[DFT (r2SCAN)] Zn2Sn2SiGeO10 [No. 5]: energy of mixing from ZnSnGeO5 and ZnSnSiO5 in the C2/c structure = 3.805 meV/atom